Calculated properties

| compound | theory | bulk elastic modulus [GPa] |
|---|---|---|
| cubic Laves phase CaPd₂ | PET-OMat-S (machine-learned potential) | 90 |